Computed values

Al1 K1 Se2 (I4/mcm, no. 140)
functional: DD-r2SCANH
calculated smallest direct gap: 4.803 eV